a Pnnm PtO₂ (110)/Fm3̄m Na₂S (110) junction was studied in r2SCAN+rVV10, where its ideal work of separation equals 2.01 J/m^2, its shortest film–substrate distance equals 2.12 angstrom and its interfacial dipole energy equals 3.00 eV.

a R3̄m Bi (0001)/P3̄m1 HfSe₂ (0001) junction was studied in r2SCAN+rVV10 (remark: this method failed a lab check: work of separation), where its ideal work of separation equals 0.33 J/m^2.

F-43m DyNiSb(110) on Pnma YScO3(100) was studied in r2SCAN+rVV10, where its ideal work of separation equals 1.29 J/m^2, its shortest film–substrate distance equals 1.99 angstrom and its interfacial dipole energy equals 0.56 eV.

Within r2SCAN+rVV10, a F4̄3m InP (111)B/I4₁22 CdAs₂ (100) junction is found to have an ideal work of separation of 1.07 J/m^2, a shortest film–substrate distance of 2.38 angstrom and an interfacial dipole energy of 0.60 eV.

Within r2SCAN+rVV10, an I4₁/amd ZrSiO₄ (100)/P6₃/mmc MoSe₂ (0001) junction is found to have an ideal work of separation of 0.38 J/m^2, a shortest film–substrate distance of 3.02 angstrom and an interfacial dipole energy of 0.20 eV.

a P6/mmm SrPd₅ (0001)/C2/c Al₂Ge₂O₇ (111̄) junction was studied in r2SCAN+rVV10 (remark: this method failed a lab check: work of separation), where its ideal work of separation equals 1.39 J/m^2.

Within r2SCAN+rVV10, a F4̄3m ZnSe (110)/F4̄3m AlP (110) junction is found to have a work of separation W_sep of 1.72 J/m^2, a shortest cross-interface distance d_min of 2.31 angstrom and a dipole at the interface of -0.09 eV.

Within r2SCAN+rVV10, a P2₁/m MoTe₂ (001)/Pmn2₁ Ag₃PS₄ (110) junction (remark: this method failed a lab check: work of separation) is found to have an ideal work of separation of 0.32 J/m^2.

Pmn21 AgCd2GaS4(100) on Fm-3m GeTe(100) was studied in r2SCAN+rVV10, where its ideal work of separation equals 0.38 J/m^2, its shortest film–substrate distance equals 2.38 angstrom and its interfacial dipole energy equals 0.46 eV.

P63/mmc Er(0001) on Pm-3m Ti3AlC(100) was studied in r2SCAN+rVV10, where its ideal work of separation equals 3.05 J/m^2, its shortest film–substrate distance equals 2.35 angstrom and its contact potential difference equals -0.89 eV.

Within r2SCAN+rVV10, Fm-3m PrH2(111) on Pnma SrY2O4(001) (remark: this method failed a lab check: work of separation) is found to have an ideal work of separation of 0.92 J/m^2.

an I4/mmm Ba₃In₂O₆ (001)/Fm3̄m NdN (100) junction was studied in r2SCAN+rVV10, where its ideal work of separation equals 0.63 J/m^2, its shortest film–substrate distance equals 2.73 angstrom and its interfacial dipole energy equals -0.75 eV.

an I4/mmm Ba₂SnO₄ (001)/Pn3̄m SiC₂N₄ (100) junction was studied in r2SCAN+rVV10, where its ideal work of separation equals 0.64 J/m^2, its shortest film–substrate distance equals 1.58 angstrom and its interfacial dipole energy equals -2.60 eV.

a Pm3̄m SrMg (111)/Pa3̄ MgTe₂ (100) junction was studied in r2SCAN+rVV10 (remark: this method failed a lab check: work of separation), where its ideal work of separation equals 2.49 J/m^2.

Within r2SCAN+rVV10, Pm-3m FeNi3(100) on P42/mnm MoO2(001) is found to have an ideal work of separation of 2.87 J/m^2, a shortest film–substrate distance of 1.89 angstrom and a contact potential difference of 0.60 eV.

I4mm Pb2ZrTiO6(110) [perovskite (100)] on Pnma Sb2Se3(100) was studied in r2SCAN+rVV10, where its ideal work of separation equals 0.39 J/m^2, its shortest film–substrate distance equals 2.80 angstrom and its interfacial dipole energy equals 0.30 eV.

Within r2SCAN+rVV10, Fd-3m Bi2Ir2O7(100) on I-42m NiSi3P4(100) (remark: this method failed a lab check: work of separation) is found to have an ideal work of separation of 1.91 J/m^2.

a Pm3̄m Pd₃Sn (111)/P2₁ Te₂O₅ (001) junction was studied in r2SCAN+rVV10 (remark: this method failed a lab check: work of separation), where its ideal work of separation equals 0.83 J/m^2.

P21/m V2O5(001) on R-3m Ge4As2Te7(0001) was studied in r2SCAN+rVV10, where its ideal work of separation equals 0.41 J/m^2, its shortest film–substrate distance equals 2.90 angstrom and its interfacial dipole energy equals 2.65 eV.

Within r2SCAN+rVV10, a R3̄m Sb₂Te₃ (0001)/P3̄m1 La₂O₂Se (0001) junction is found to have an ideal work of separation of 0.42 J/m^2, a shortest film–substrate distance of 3.54 angstrom and an interfacial dipole energy of 0.15 eV.

a R3̄m Bi (0001)/Fm3̄m Co₂FeAl (111) junction was studied in r2SCAN+rVV10, where its ideal work of separation equals 1.78 J/m^2, its shortest film–substrate distance equals 2.62 angstrom and its contact potential difference equals 0.22 eV.

a Hf (0001) coating on FeB-type TiSi (210) was studied in r2SCAN+rVV10 (remark: this method failed its lab check), where its ideal work of separation equals 3.44 J/m^2, its work of adhesion (limited to the metal's work of cohesion) equals 3.44 J/m^2 and its wetting angle equals 54 deg.

P-4m2 InGaAs2(112) [zincblende (110)] on Ia-3 Y2O3(110) was studied in r2SCAN+rVV10, where its ideal work of separation equals 0.68 J/m^2, its shortest film–substrate distance equals 1.93 angstrom and its interfacial dipole energy equals 1.89 eV.

a Fm3̄m MgO (100)/I4/mmm K₂HgO₂ (001) junction was studied in r2SCAN+rVV10, where its ideal work of separation equals 0.27 J/m^2, its shortest film–substrate distance equals 2.61 angstrom and its interfacial dipole energy equals 1.41 eV.